An In atom (in C2H6In; bonded to 2 C, and to 2 S of the surface) of the adsorbed product of the step S-H* + InMe3 → S-InMe2* + CH4 on zinc-blende ZnS(110) with one H2S per top-layer Zn, one third dissociated to SH + H (surface concentration Γ = 0.82 nm⁻²) was studied in r2SCAN+rVV10 (remark: the surface is metastable, as it has a lower form; the product may have lower forms), where its length of the In–C bond equals 2.15 Å, its r(In_ads–S_surf) equals 2.62 Å and its height above the topmost non-hydrogen atom of the adsorbate-free surface equals 1.6 Å.